Computed values

- Zn substituting for Si near the a-SiO2/a-InGaZnO4 interface, a-SiO2 side, 1.0 Å from interface 1, site with 4 O nearest neighbors: DFT-HSE06 (remark: one site in one model; this method missed its lab check) isotropic part of the 17O hyperfine tensor at the atom with the largest spin, charge state -1 -49.2 MHz